Simulation summary

At the DFT-r2SCAN level, Ni substituting for W in W2B (I4/mcm) (1 in 16) shows an electronic density of states near the Fermi level (within about 0.4 eV) of 0.448 states/eV per atom.

At the DFT-r2SCAN level, Ag2Co6CuIrAl6 (I4mm) shows an average volume per atom of 13.3 Å³/atom.